Simulation summary

Formula  Symmetry  System  lab value  Method  Remark  Result
PuCo2  Fd-3m  -  -  v2-sregTM  doubtful  density of states within about 0.2 eV of the Fermi level 2.171 states/eV per atom; spin polarisation near the Fermi level 78.48 %; largest spin moment on one atom 5.061 μB
SiH3F2NOS  P-1  at 0.5 GPa  -  HSE06+D3  -  mean electron effective mass 0.80 electron masses
ordered Ta1.5Nb0.5SnO6  P1  -  -  LDA  doubtful: it includes the strain energy of another functional's geometry  formation energy -2.83 eV per atom
Kr  Fm-3m  -  Kr (solid, Fm-3m): exciton binding energy = 1.53 eV (depends on the exciton model applied), refractive index = 1.346 (at 546.1 nm, solid at the triple point)  HSE06+BSE  -  binding energy of the lowest direct exciton 2.007 eV; energy of the lowest bright exciton 6.644 eV; refractive index at 589 nm with excitons 1.480
LiYO2  P4/nmm  -  -  rev-vdW-DF2  -  lowest optical phonon at the zone centre (negative if imaginary) 20.70 cm⁻¹; onset of strong absorption (10 per μm) 4.959 eV; reflectance at 589 nm 12.10 %; refractive index at 589 nm 2.067; extinction coefficient at 589 nm 0.015; refractive index at 193 nm 2.397
sodium indium bismuth iodide Na2InBiI6  R3  +0.5% biaxial strain in the (0001) plane  -  LDA  -  hole mass (harmonic mean over directions) 0.515 m_e
TaRh  Pm-3m  -  TaRh (phase not stated): band gap = 0 eV (a metal, no gap)  r2SCAN  -  calculated band gap 0.00 eV
Mg4Sc5Ni  P4/mmm  -1% uniaxial strain along [001]  -  r2SCAN+rVV10  -  density of states within about 0.2 eV of the Fermi level 0.840 states/eV per atom; energy relative to the unstrained cell 0.317 meV/atom; uniaxial stress, positive in tension -0.347 GPa
InAt  Fm-3m  -  -  HLE17  -  hole mass (harmonic mean over directions) 0.316 m_e
B2 IrAl  Pm-3m  +1.5% uniaxial strain along [001], other dimensions held  -  r2SCAN  -  mean distance to the nearest neighbour 2.606 Å; shortest distance from Ir to its first shell of neighbours 2.606 Å; longest distance from Ir to its first shell of neighbours 2.606 Å
Sr4N2HCl  R-3m  -  -  PBEsol  -  calculated band gap 1.85 eV
TiNiCu2  P21/m  +1% biaxial strain in the (001) plane, other dimensions held  -  r2SCAN  -  density of states within about 0.2 eV of the Fermi level 0.602 states/eV per atom; energy relative to the unstrained cell 2.884 meV/atom; mean in-plane stress, positive in tension 3.625 GPa
LaLi3Al2 intermetallic  P6/mmm  +1% uniaxial strain along [11-20], other dimensions held  -  r2SCAN  doubtful: the cells may differ in a second way, such as a distortion that only some of them made, so their differences needn't come from the stated change  density of states within about 0.2 eV of the Fermi level 0.658 states/eV per atom
SrSc2O4  C2/m  -  -  r2SCAN  doubtful  hole mass (harmonic mean over directions) 3.094 m_e
ytterbium cobalt nickel silicide Yb2Co3NiSi4  C222  -  -  r2SCAN  -  density of states within about 0.2 eV of the Fermi level 0.468 states/eV per atom
zinc blende ZnTe  -  +2.25% shear strain between [110] and [001]  unstrained ZnTe (F-43m): hole mass = 0.6 m_e (300 K)  r2SCAN  -  hole mass (harmonic mean over directions) 0.245 m_e; energy relative to the unstrained cell 1.577 meV/atom; shear stress 0.767 GPa
Sr4PdCuZn2 intermetallic  P-6m2  on the lattice of Ba4PdCuZn2  -  HSE06+D3(BJ)  -  density of states within about 0.2 eV of the Fermi level 0.646 states/eV per atom
cadmium zinc antimonide Cd2ZnSb2  P3m1  -  -  PET-MAD-S 1.6 (machine-learned potential)  -  lowest optical phonon at the zone centre (negative if imaginary) 41.37 cm⁻¹
Ni2PdCuSn4 intermetallic  P-3m1  -  -  LAK  -  density of states within about 0.2 eV of the Fermi level 0.457 states/eV per atom
Zr3As4  I-43d  -  -  r2SCAN  -  volume 19.5 Å³ per atom
cadmium tin sulfide Cd2SnS3  C2/m  Immm order  -  r2SCAN+SOC  -  density of states within about 0.4 eV of the Fermi level 0.095 states/eV per atom
nickel oxide NiO2  I41/amd  -  -  LDA  -  formation energy -0.80 eV per atom
Fe5Mn3 intermetallic  I4/mmm  -  -  SCAN+rVV10  doubtful: it includes the strain energy of another functional's geometry  formation energy 0.16 eV per atom
cobalt tantalum silicide Co6TaSi4  P-6m2  -  -  PET-OMat-S (machine-learned potential)  -  elastic constant C44 128.1 GPa; Poisson's ratio (Hill average) 0.284; longitudinal speed of sound in a polycrystal 6.583 km/s; transverse speed of sound in a polycrystal 3.615 km/s; elastic Debye temperature 529.0 K